When Ta2TiVSi8 [Cm, #8] is calculated with PBEsol, the density of states within about 0.4 eV of the Fermi energy is 0.473 states/eV per atom. When Zr3Ti4N7 [C2/m, #12] is calculated with r2SCAN, the density of states within about 0.4 eV of the Fermi energy is 0.410 states/eV per atom. When a C_B center in AlB2-type hafnium diboride [P6/mmm, #191] (site fraction 1/16) is calculated with PBEsol, the density of states within about 0.4 eV of the Fermi energy is 0.135 states/eV per atom. We ran LDA on a V_Hf^0 center in HfTa2C3 [P-3m1, #164] (24-site supercell) and found that its density of states within about 0.4 eV of the Fermi energy is 0.261 states/eV per atom.